DFT results

* Zn2ZrSc3 [P4/mmm, no. 123]: DFT (r2SCAN) (remark: metallic, and in good metals electrons carry most of the heat) Pugh's ratio B/G 1.81, compressional wave velocity 5.25 km s⁻¹, transverse wave speed c_T 2.96 km s⁻¹, average acoustic velocity 3.29 km s⁻¹, Debye temperature θ_D 359 K, theoretical minimum κ_L 0.83 W m-1 K-1
* AlHf2Ge3 [Amm2, no. 38]: DFT (r2SCAN) (remark: metallic, and in good metals electrons carry most of the heat) Pugh's ratio B/G 1.46, compressional wave velocity 4.96 km s⁻¹, transverse wave speed c_T 2.97 km s⁻¹, average acoustic velocity 3.28 km s⁻¹, Debye temperature θ_D 376 K, theoretical minimum κ_L 0.89 W m-1 K-1
* Sn7Ti10 [P-31m, no. 162]: DFT (r2SCAN) (remark: metallic, and in good metals electrons carry most of the heat) Pugh's ratio B/G 1.84, compressional wave velocity 5.29 km s⁻¹, transverse wave speed c_T 2.97 km s⁻¹, average acoustic velocity 3.31 km s⁻¹, Debye temperature θ_D 368 K, theoretical minimum κ_L 0.87 W m-1 K-1
* Pt6RhRu2 [C2/m, no. 12]: DFT (r2SCAN) (remark: metallic, and in good metals electrons carry most of the heat) Pugh's ratio B/G 2.76, compressional wave velocity 4.75 km s⁻¹, transverse wave speed c_T 2.35 km s⁻¹, average acoustic velocity 2.63 km s⁻¹, Debye temperature θ_D 320 K, theoretical minimum κ_L 0.87 W m-1 K-1
* MgPt2Al2 [Pmmn]: DFT (r2SCAN) (remark: metallic, and in good metals electrons carry most of the heat) Pugh's ratio B/G 3.66, compressional wave velocity 4.37 km s⁻¹, transverse wave speed c_T 1.96 km s⁻¹, average acoustic velocity 2.21 km s⁻¹, Debye temperature θ_D 258 K, theoretical minimum κ_L 0.71 W m-1 K-1
* CaPd7Ge2 [I4/mmm]: DFT (r2SCAN) (remark: metallic, and in good metals electrons carry most of the heat) Pugh's ratio B/G 3.32, compressional wave velocity 4.48 km s⁻¹, transverse wave speed c_T 2.08 km s⁻¹, average acoustic velocity 2.34 km s⁻¹, Debye temperature θ_D 273 K, theoretical minimum κ_L 0.74 W m-1 K-1
* InRuLa [C2/m, no. 12]: DFT (r2SCAN) (remark: metallic, and in good metals electrons carry most of the heat) Pugh's ratio B/G 2.32, compressional wave velocity 3.66 km s⁻¹, transverse wave speed c_T 1.91 km s⁻¹, average acoustic velocity 2.14 km s⁻¹, Debye temperature θ_D 221 K, theoretical minimum κ_L 0.50 W m-1 K-1
* RhSe2 [Pnma, no. 62]: DFT (r2SCAN) Pugh's ratio B/G 2.13, compressional wave velocity 4.75 km s⁻¹, transverse wave speed c_T 2.55 km s⁻¹, average acoustic velocity 2.85 km s⁻¹, Debye temperature θ_D 315 K, theoretical minimum κ_L 0.75 W m-1 K-1
* ZrCs2Cl6 [Fm-3m, no. 225]: r2SCAN+rVV10 Pugh's ratio B/G 1.89, compressional wave velocity 2.77 km s⁻¹, transverse wave speed c_T 1.54 km s⁻¹, average acoustic velocity 1.72 km s⁻¹, Debye temperature θ_D 164 K, theoretical minimum κ_L 0.33 W m-1 K-1
* BaGeTe2 [C2/c, no. 15]: r2SCAN+rVV10 Pugh's ratio B/G 2.49, compressional wave velocity 2.78 km s⁻¹, transverse wave speed c_T 1.42 km s⁻¹, average acoustic velocity 1.59 km s⁻¹, Debye temperature θ_D 141 K, theoretical minimum κ_L 0.28 W m-1 K-1
* Nb2CrSr3O9 [P-3m1, no. 164]: r2SCAN+U (remark: metallic, and in good metals electrons carry most of the heat) Pugh's ratio B/G 1.78, compressional wave velocity 7.47 km s⁻¹, transverse wave speed c_T 4.24 km s⁻¹, average acoustic velocity 4.71 km s⁻¹, Debye temperature θ_D 603 K, theoretical minimum κ_L 1.6 W m-1 K-1
* Sc2AgAl9 [P4/mmm]: DFT (r2SCAN) (remark: metallic, and in good metals electrons carry most of the heat) Pugh's ratio B/G 1.87, compressional wave velocity 6.65 km s⁻¹, transverse wave speed c_T 3.71 km s⁻¹, average acoustic velocity 4.13 km s⁻¹, Debye temperature θ_D 479 K, theoretical minimum κ_L 1.2 W m-1 K-1
* Na2KBO3 [Pmmn, no. 59]: DFT (r2SCAN) Pugh's ratio B/G 2.76, compressional wave velocity 5.59 km s⁻¹, transverse wave speed c_T 2.76 km s⁻¹, average acoustic velocity 3.10 km s⁻¹, Debye temperature θ_D 390 K, theoretical minimum κ_L 1.1 W m-1 K-1
* Ag2Au3Ga2 [C2/m]: DFT (r2SCAN) (remark: metallic, and in good metals electrons carry most of the heat) Pugh's ratio B/G 4.59, compressional wave velocity 3.17 km s⁻¹, transverse wave speed c_T 1.30 km s⁻¹, average acoustic velocity 1.47 km s⁻¹, Debye temperature θ_D 169 K, theoretical minimum κ_L 0.48 W m-1 K-1
* Zn2Cu2Mg3P4 [P-3m1, no. 164]: DFT (r2SCAN) Pugh's ratio B/G 2.50, compressional wave velocity 5.62 km s⁻¹, transverse wave speed c_T 2.87 km s⁻¹, average acoustic velocity 3.22 km s⁻¹, Debye temperature θ_D 378 K, theoretical minimum κ_L 0.98 W m-1 K-1
* La5YAl6 [Immm]: DFT (r2SCAN) (remark: metallic, and in good metals electrons carry most of the heat) Pugh's ratio B/G 1.78, compressional wave velocity 4.38 km s⁻¹, transverse wave speed c_T 2.48 km s⁻¹, average acoustic velocity 2.76 km s⁻¹, Debye temperature θ_D 274 K, theoretical minimum κ_L 0.58 W m-1 K-1
* InCa3As2N [Immm, no. 71]: DFT (r2SCAN) Pugh's ratio B/G 1.55, compressional wave velocity 5.33 km s⁻¹, transverse wave speed c_T 3.14 km s⁻¹, average acoustic velocity 3.48 km s⁻¹, Debye temperature θ_D 369 K, theoretical minimum κ_L 0.82 W m-1 K-1
* CdCu2Yb5 [I4/mcm, no. 140]: DFT (r2SCAN) (remark: metallic, and in good metals electrons carry most of the heat) Pugh's ratio B/G 2.15, compressional wave velocity 2.66 km s⁻¹, transverse wave speed c_T 1.42 km s⁻¹, average acoustic velocity 1.59 km s⁻¹, Debye temperature θ_D 160 K, theoretical minimum κ_L 0.35 W m-1 K-1
* CoRhS4 [P21/c]: DFT (r2SCAN) (remark: metallic, and in good metals electrons carry most of the heat) Pugh's ratio B/G 1.60, compressional wave velocity 6.56 km s⁻¹, transverse wave speed c_T 3.82 km s⁻¹, average acoustic velocity 4.24 km s⁻¹, Debye temperature θ_D 512 K, theoretical minimum κ_L 1.3 W m-1 K-1
* Rh4ScY [F-43m, no. 216]: DFT (r2SCAN) (remark: metallic, and in good metals electrons carry most of the heat) Pugh's ratio B/G 2.52, compressional wave velocity 5.50 km s⁻¹, transverse wave speed c_T 2.80 km s⁻¹, average acoustic velocity 3.14 km s⁻¹, Debye temperature θ_D 365 K, theoretical minimum κ_L 0.94 W m-1 K-1
* SnRu2Mg [Fm-3m, no. 225]: DFT (r2SCAN) (remark: metallic, and in good metals electrons carry most of the heat) Pugh's ratio B/G 1.96, compressional wave velocity 5.63 km s⁻¹, transverse wave speed c_T 3.11 km s⁻¹, average acoustic velocity 3.46 km s⁻¹, Debye temperature θ_D 413 K, theoretical minimum κ_L 1.1 W m-1 K-1
* SrMg2In4 [I4/mmm]: DFT (r2SCAN) (remark: metallic, and in good metals electrons carry most of the heat) Pugh's ratio B/G 3.72, compressional wave velocity 3.22 km s⁻¹, transverse wave speed c_T 1.43 km s⁻¹, average acoustic velocity 1.62 km s⁻¹, Debye temperature θ_D 163 K, theoretical minimum κ_L 0.39 W m-1 K-1
* Ga2MgTeS6 [C2/c, no. 15]: DFT (r2SCAN) Pugh's ratio B/G 1.90, compressional wave velocity 4.86 km s⁻¹, transverse wave speed c_T 2.71 km s⁻¹, average acoustic velocity 3.01 km s⁻¹, Debye temperature θ_D 321 K, theoretical minimum κ_L 0.73 W m-1 K-1
* RhPd2Bi4 [C2/m]: DFT (r2SCAN) (remark: metallic, and in good metals electrons carry most of the heat) Pugh's ratio B/G 2.82, compressional wave velocity 3.28 km s⁻¹, transverse wave speed c_T 1.61 km s⁻¹, average acoustic velocity 1.81 km s⁻¹, Debye temperature θ_D 186 K, theoretical minimum κ_L 0.43 W m-1 K-1